monoclinic Cu2ZnSnO4 (copper zinc tin oxide) (C2/m), Al(Zn) center, substitution level 1/4 by DFT-HSE06 => calculated widest gap in the density of states around EF 1.443 eV, calculated HOMO-LUMO gap 0.000 eV
trigonal SiSb4Te7 (P-3m1) by DFT-HSE06 => calculated widest gap in the density of states around EF 0.542 eV, calculated HOMO-LUMO gap 0.542 eV
cubic Ni2SiO4 (Fd-3m), C(Si) center, substitution level 1/4 by DD-RSH-CAM => calculated widest gap in the density of states around EF 5.898 eV, calculated HOMO-LUMO gap 5.898 eV, total magnetic moment per cell 16 Bohr magnetons, maximum site-projected spin moment 1.834 Bohr magnetons
tetragonal InGaAl2P4 (indium gallium aluminum phosphide) (I-4), Cd(Al) center (site 2 of 2), substitution level 1/10 by PBEsol+D3(BJ) => calculated widest gap in the density of states around EF 1.501 eV, calculated HOMO-LUMO gap 0.000 eV
Mg2SeTe (R-3m), neutral Mg vacancy, 52-atom cell by AM05 => calculated widest gap in the density of states around EF 0.606 eV, calculated HOMO-LUMO gap 0.000 eV
Cs2HgClBr3 (Immm), neutral Cs vacancy, 35-atom cell by DFT-r2SCAN => calculated widest gap in the density of states around EF 1.777 eV, calculated HOMO-LUMO gap 0.000 eV
Cu2MoBr6 (copper molybdenum bromide), nanosheet by HISS (remark: doubtful) => calculated widest gap in the density of states around EF 1.275 eV
chalcopyrite AgGaSe2 (I-42d) by DFT-HSE06 => calculated widest gap in the density of states around EF 1.387 eV, calculated HOMO-LUMO gap 1.387 eV [observed: band gap 1.83 eV (chalcopyrite, 300 K)]